DFT results

When K4IBrCl2F4 (Amm2) is calculated with HSE12s (remark: doubtful: it includes the strain energy of another functional's geometry), the energy of mixing from K2BrClF2 and K2IClF2 in the I4mm structure is -3.039 meV/atom.